Calculated properties

a-InGaZnO4, In atom (neighbours O at 2.08, 2.16, 2.17, 2.20, 2.25 and 2.32 Å; nearest metal Ga at 2.97 Å; 4.4 Å from the defect) at an O vacancy holding two H (charge +1; as two H on metals; the missing O was bonded to 2 In, 1 Ga and 1 Zn; nearest metals Ga at 2.1 Å, In at 2.2 Å, Zn at 2.3 Å, In at 2.5 Å and Zn at 3.2 Å) by HSE06 on r²SCAN geometries (remark: a learned potential made the glass; the structure isn't a minimum in HSE06; this form is never the stable one in HSE06) → net s spin on the atom (in its PAW sphere) -0.002 electrons, net p spin on the atom (in its PAW sphere) 0.004 electrons, net d spin on the atom (in its PAW sphere) 0.005 electrons